cubic CuNi in #221, (110) slab, 6.0 Å thick film / DFT-PBE / average DOS within approximately ±0.2 eV of the Fermi level 1.471 states/eV per atom / spin polarisation near the Fermi level -73.13 % / maximum local spin moment 0.412 μ_B
orthorhombic GeNiPdSi in #31, (100) slab, 5.1 Å thick film / DFT-PBEsol (remark: doubtful) / average DOS within approximately ±0.2 eV of the Fermi level 0.429 states/eV per atom
hexagonal AgCoCu2 in #187, (11-20) slab, 6.5 Å thick film / DFT (r2SCAN) / average DOS within approximately ±0.2 eV of the Fermi level 0.437 states/eV per atom / spin polarisation near the Fermi level -26.28 % / maximum local spin moment 2.023 μ_B
cubic ruthenium dioxide (RuO2) in #205, (001) slab, 7.2 Å thick film / RPBE / average DOS within approximately ±0.2 eV of the Fermi level 0.515 states/eV per atom
monoclinic Ni3Sb2Sn2 in #12, (001) slab, 15.1 Å thick film / DFT (r2SCAN) / average DOS within approximately ±0.2 eV of the Fermi level 0.412 states/eV per atom
trigonal Y2CH2 in #164 / revPBE (remark: doubtful) / average DOS within approximately ±0.2 eV of the Fermi level 0.085 states/eV per atom
rhombohedral PtRh in #166 / DFT-PBE / average DOS within approximately ±0.2 eV of the Fermi level 1.683 states/eV per atom / average Fermi velocity 4.303 10⁵ m/s
WC-type tantalum carbide, (11-20) slab, 9.1 Å thick film / DFT-PBEsol / average DOS within approximately ±0.2 eV of the Fermi level 0.549 states/eV per atom
CoSi2, (111) film, about 9 Å thick, with Cu for the outermost Si / DFT-PBE / average DOS within approximately ±0.2 eV of the Fermi level 0.361 states/eV per atom
Al3Pt2, (10-10) thin film, ~11 Å thick / DFT-PBEsol / average DOS within approximately ±0.2 eV of the Fermi level 0.287 states/eV per atom
Ti, (10-10) film, about 14 Å thick / DFT (LDA) / average DOS within approximately ±0.2 eV of the Fermi level 1.243 states/eV per atom
cubic tantalum monoboride (TaB) in #225, (001) slab, 18.4 Å thick film / DFT-PBEsol / average DOS within approximately ±0.2 eV of the Fermi level 0.190 states/eV per atom
orthorhombic Au3Bi in #59, (100) slab, 11.6 Å thick film / MS2 (remark: doubtful) / average DOS within approximately ±0.2 eV of the Fermi level 0.367 states/eV per atom
tetragonal CN2Zr3 in #139, (001) slab, 13.8 Å thick film / DFT-PBE / average DOS within approximately ±0.2 eV of the Fermi level 0.266 states/eV per atom
face-centered cubic palladium, (111) slab, 17.9 Å thick film / DFT-PBEsol / average DOS within approximately ±0.2 eV of the Fermi level 2.172 states/eV per atom
orthorhombic Ag2Cd in #71, (110) slab, 9.8 Å thick film / DFT-PBEsol / average DOS within approximately ±0.2 eV of the Fermi level 0.350 states/eV per atom
ZrP2 in Pnma, (010) surface, 3.5 Å film / DFT-PBEsol (remark: doubtful) / average DOS within approximately ±0.2 eV of the Fermi level 0.298 states/eV per atom
orthorhombic Ge2MoSi2W in #38, (010) slab, 9.3 Å thick film / PBE+rVV10L / average DOS within approximately ±0.2 eV of the Fermi level 0.506 states/eV per atom
LiCoO2 in P4/mmm, (110) surface, 4.2 Å film / DFT-PBE / average DOS within approximately ±0.2 eV of the Fermi level 0.563 states/eV per atom / spin polarisation near the Fermi level -47.73 % / maximum local spin moment 2.230 μ_B
orthorhombic AlB8GaLu2 in #38, (010) slab, 9.2 Å thick film / DFT (r2SCAN) / average DOS within approximately ±0.2 eV of the Fermi level 0.328 states/eV per atom
Ag2Cu, (0001) film, about 13 Å thick ({111} on the underlying cubic axes), with Cd for the outermost Ag / DFT-PBEsol / average DOS within approximately ±0.2 eV of the Fermi level 0.301 states/eV per atom
trigonal C2MoSi in #156, (11-20) slab, 9.3 Å thick film / DFT (r2SCAN) / average DOS within approximately ±0.2 eV of the Fermi level 0.344 states/eV per atom
η-Hf3N2 in R-3m, (11-20) surface, 9.6 Å film / DFT (r2SCAN) / average DOS within approximately ±0.2 eV of the Fermi level 0.435 states/eV per atom
W2MoSi6, (001) film, about 10 Å thick ({100} on the underlying tetragonal axes) / DFT (r2SCAN) / average DOS within approximately ±0.2 eV of the Fermi level 0.483 states/eV per atom
cubic Ge2Ru in #225, (111) slab, 6.8 Å thick film / DFT-PBEsol / average DOS within approximately ±0.2 eV of the Fermi level 0.589 states/eV per atom
IrPtSi2 in P21/m, (010) surface, 3.6 Å film / PW91 / average DOS within approximately ±0.2 eV of the Fermi level 0.508 states/eV per atom
FeSb in P63/mmc, (10-10) surface, 6.8 Å film / DFT-PBE / average DOS within approximately ±0.2 eV of the Fermi level 1.503 states/eV per atom / spin polarisation near the Fermi level -55.02 % / maximum local spin moment 2.027 μ_B
TaNbW2Mo2 in Amm2 / DFT-PBEsol / average DOS within approximately ±0.2 eV of the Fermi level 0.479 states/eV per atom
trigonal AuLiSn2 in #164, (10-10) slab, 3.8 Å thick film / rev-vdW-DF2 / average DOS within approximately ±0.2 eV of the Fermi level 0.447 states/eV per atom
YTaGa6 in I4mm, (100) surface, 6.0 Å film / DFT-PBE / average DOS within approximately ±0.2 eV of the Fermi level 0.719 states/eV per atom
manganese(II) oxide (MnO), (001) thin film, about 11 Å thick, with magnesium in place of the outermost manganese / DFT-PBEsol / average DOS within approximately ±0.2 eV of the Fermi level 0.315 states/eV per atom / spin polarisation near the Fermi level 37.47 % / maximum local spin moment 4.218 μ_B
cubic ReRuTi2 in #225 / DFT-PBE / average DOS within approximately ±0.2 eV of the Fermi level 0.742 states/eV per atom / average Fermi velocity 4.531 10⁵ m/s